Calculated properties

Cu2Al3 (space group #164) by PBE => D(E) averaged from about 0.2 eV below to about 0.2 eV above E_F 0.281 states/eV per atom
YLiSi (space group #189) by PW91 (remark: doubtful) => D(E) averaged from about 0.2 eV below to about 0.2 eV above E_F 0.100 states/eV per atom